Simulation summary

crystal & case & theory & remark & result \\
\hline
OH-terminated amorphous SiO₂ (4.1 OH nm⁻²) & reaction O-H* + HfCp2Me2 → O-Hf(C5H5)2Me* + CH4 (HfCp2Me2 = bis(cyclopentadienyl)dimethylhafnium) at a full inhibitor layer of trimethoxy(propyl)silane (bound by Si(nPr)(OMe)3 + H* → SiC5H13O2* + CH4O; 2.8 per nm²), 1.45 nm² surface unit cell & HSE06-D3(BJ)//r²SCAN+rVV10 & not checked against measurements; from a constrained structure, not a true saddle; one patch of a glass that a learned potential made; the slab has a lower form & ΔE‡ relative to the separated reactants 4.35 eV; barrier height measured from the adsorbed state 4.99 eV; ΔETS = ETS(with inhibitor) − ETS(without inhibitor), best site on each surface 5.19 eV \\
clean W(110) surface & reaction [C8H20NSi]* + HfCp(NMe2)3 → NMe2* + [C8H20NSi]Hf(C5H5)(NMe2)2* (HfCp(NMe2)3 = (cyclopentadienyl)tris(dimethylamido)hafnium) at a full inhibitor layer of butyl(dimethylamino)dimethylsilane (bound by SiMe2(nBu)(NMe2) → SiC8H20N* + ½ H2; 2.0 per nm²), less one molecule per cell,, 1.48 nm² surface unit cell & rev-vdW-DF2//r²SCAN+rVV10 & not checked against measurements & ΔE‡ relative to the separated reactants 1.53 eV; barrier height measured from the adsorbed state 2.34 eV; adsorbed-product state energy with respect to the isolated reactants -0.26 eV \\
Cu₂O(100) with 5.6×10¹⁴ cm⁻² bridging OH (copper native oxide model) & reaction [C5H7O2]* + HfCl4 → Cl* + [C5H7O2]HfCl3* at a full inhibitor layer of acetylacetone (enol) (bound by Hacac + OH* → C5H7O2* + H2O; 2.8 per nm²), 1.43 nm² surface unit cell & HSE06-D3(BJ)//r²SCAN+rVV10 & not checked against measurements; from a constrained structure, not a true saddle & ΔE‡ relative to the separated reactants 0.01 eV; barrier height measured from the adsorbed state 0.45 eV \\
bare Ru(0001) & reaction HfI4 → HfI3* + I* at a full inhibitor layer of butanethiol (bound by BuSH → C4H9S* + ½ H2; 5.7 per nm²), less one molecule per cell,, 1.57 nm² cell & optB88-vdW//r²SCAN+rVV10 & not checked against measurements; the top may be a constrained point on the way into the layer & ΔE‡ relative to the separated reactants 2.49 eV; ΔETS = ETS(with inhibitor) − ETS(without inhibitor), best site on each surface 7.13 eV \\